compound, symmetry, system, method, remark, result
α-cristobalite SiO2(101) surface with 4.9 single silanol groups per nm², -, "C atom (in C10H29N4Ta; bonded to 3 H and N; one of 6 alike) of reacted Ta(NtBu)(NMe2)3 (turned into C10H29N4Ta (with H2 from the slab, on O)), adsorption density 0.61 nm⁻²", HSE06 ΔSCF on r2SCAN+rVV10 geometries, not checked against measurements; other products may be lower, core-level C 1s binding-energy shift (relative to C bonded to 3 H and N in gaseous Ta(NtBu)(NMe2)3) 0.81 eV
(-111)-oriented monoclinic HfO2 after surface hydroxylation (2.3 × 10¹⁴ terminal and 2.3 × 10¹⁴ bridging OH groups/cm²), -, "surface O atom (bonded to 3 Hf, and to Si of the adsorbate; 1.0 Å below the adsorbate-free surface's top heavy atom) beside intact adsorbed Si(nPr)(OMe)3, adsorption density 0.76 nm⁻²", PBEsol ΔSCF on r2SCAN+rVV10 geometries, "its lab check passed, but had no case like this", oxygen 1s ionisation energy referred to the adsorbate-free surface's vacuum level after calibration against a single measured line 536.04 eV; ΔBE(O 1s) vs. the substrate peak 0.69 eV
hcp Ru, P63/mmc, In on Ru's site, RPBE, the same calculation in PBEsol missed its lab check, "minimum principal component of the elastic dipole tensor (positive = expansive) 10.2 eV; median of the three elastic dipole tensor eigenvalues (positive when the crystal tends to expand) 10.2 eV; elastic dipole tensor, max. principal value (> 0 for expansion) 15.2 eV"
InGaZnO4 in the amorphous state, -, O atom (of those within 4 Å) whose 1s level changes most at an O vacancy (charge +2), r2SCAN with half a core hole, such values missed their lab check; a learned potential made the glass; some sites include a lasting rearrangement of the glass, "O K-edge absorption centroid shift relative to the same atom without the defect, averaged over the 6 sites coordinated by 1 In and 2 Ga -0.05 eV; shift of the centroid of the O K-edge absorption (relative to the same atom without the defect, mean over the 6 sites where it's bonded to 1 In, 1 Ga and 1 Zn) -0.09 eV; shift of the centroid of the O K-edge absorption (relative to the same atom without the defect, mean over the 9 sites where it's bonded to 1 In, 1 Ga and 2 Zn) -0.21 eV; O K-edge absorption centroid shift relative to the same atom without the defect, averaged over the 3 sites coordinated by 1 In and 2 Zn -0.28 eV"
"B_Si in MoSi2(112) (tetragonal phase, Si termination, depth 0.5 Å)", -, -, r2SCAN+rVV10 on rescaled rev-vdW-DF2 geometries, the same calculation in rev-vdW-DF2 missed its lab check on pure metals, "substitutional incorporation energy (B source: gaseous BH3 minus 3/2 H2, Si sink: crystalline Si) -0.31 eV; energy of segregation from the corresponding site 4.4 Å deep to this site (negative if favorable) -1.18 eV"
H-covered 3C-SiC(001)-2×1, -, "loss peak (mostly the Si-H stretch of SiH bonded to two C and Si) in the infrared difference spectrum (after less before, reacting groups only, field normal to the surface, 20 cm-1 line width) of the step CH3(g) + H* → CH4(g) (at a surface Si atom), simulation cell of 1.5 nm²", r2SCAN+rVV10, not checked against measurements; the product may have lower forms, "lost infrared intensity, normalised to one cell and quoted for a single line of matching height 25 km/mol"
H-covered Si(001)-2×1, -, "reaction SiHSiH3(g) + H* → SiH2(SiH3)* (insertion in a surface bond) at a surface Si atom, 2.36 nm² cell", rev-vdW-DF2//r2SCAN+rVV10, not checked against measurements; a structure isn't fully relaxed, reaction energy relative to the separated reactants -2.81 eV
"Cl-covered Mo(100) at a coverage of 15.2 Cl atoms/nm², starting from the clean surface", -, cell area 0.79 nm², rev-vdW-DF2//r2SCAN+rVV10, "a rebuilt layer, which a real surface needn't reach; r2SCAN+rVV10 missed its lab check on level shifts; r2SCAN+rVV10's magnetism here may be an artefact", electronic work function 5.67 eV; change in work function from the unmodified surface 1.31 eV
amorphous Al2O3 with 7.2 OH per nm², -, "reaction O-H* + WCl5 → O-WCl4* + HCl, 1.11 nm² cell", HSE06-D3(BJ)//r2SCAN+rVV10, r2SCAN+rVV10 missed its lab check on barriers; a lower path may exist; includes a surface proton's move; one patch of a glass that a learned potential made; the adsorbed molecule has a nearly broken bond; the slab has a lower form, energy barrier with respect to the adsorbed state 0.87 eV
perovskite-structured BaTiO3 with 1 vacancy on the Ba sublattice and 1 on the O sublattice per 8 f.u., -, "most stable of the configurations tested, unstressed", r2SCAN+rVV10, not checked against measurements, energy relative to 0.875 perovskite BaTiO3 + 0.125 rutile TiO2 404.5 meV per formula unit
reaction cyclo[C(CHC)CHCHCHCH]* → CHCHCHC(CH)CHC* on Rh(111) precovered with 3.0 I per nm², -, A = 1.01 nm², harmonic transition-state theory on RPBE//rev-vdW-DF2, -, log10 k_fwd (s⁻¹) at 200 °C -1.2; log10 k_fwd (s⁻¹) at 300 °C 1.3; log10 k_fwd (s⁻¹) at 400 °C 3.0; lg(k_rev/s⁻¹) at 300 °C 9.4
hexagonal niobium mononitride (NbN), P-6m2, "Cu diffusion by exchange with a vacancy, N-substitutional, in a pair with V_N, rich limits at Δμ_i = 0 or zero vacancy formation energy, whichever is reached first, without other compounds", optB86b-vdW on r2SCAN geometries, the same calculation in r2SCAN missed its lab check; diffusion in real samples may be far faster, activation energy for diffusion including vacancy formation in the niobium-rich limit 3.91 eV; activation energy for diffusion including vacancy formation in the nitrogen-rich limit 6.58 eV